Formula, Symmetry, System, Method, Remark, Highest zone-center phonon frequency [cm⁻¹]
In5N4As, Imm2, -, PET-MAD-S 1.6 (machine-learned potential), without LO-TO splitting, 554
ScIrPd, Imma, -, MACE-MPA-0 (machine-learned potential), without LO-TO splitting, 247
CdHgS2, P3m1, -, DFT-PBE, without LO-TO splitting, 274
GeCoSi, F-43m, -, DFT-PBEsol, without LO-TO splitting, 298
NbTaC2, P4/mmm, -, DFT-PBEsol, without LO-TO splitting, 618
In2GaAlO6, P-6m2, -, DFT-PBE, without LO-TO splitting, 694
4H-Au, P63/mmc, -, MACE-MPA-0 (machine-learned potential), without LO-TO splitting, 132
La2MoFeSi2, P-4m2, -, SevenNet-0 (machine-learned potential), without LO-TO splitting, 366
RuFe2Pt, P4/mmm, -, DFT-PBEsol, not the ground state; without LO-TO splitting, 223
HfSSe, P2_1/m, +1.6% uniaxial strain along [001], r2SCAN+rVV10, without LO-TO splitting, 311
SnGeO3, C2/c, -, MACE-MPA-0 (machine-learned potential), without LO-TO splitting, 823
Sn2GeSe6, P-31m, -, MACE-MPA-0+D3(BJ) (machine-learned potential), without LO-TO splitting, 209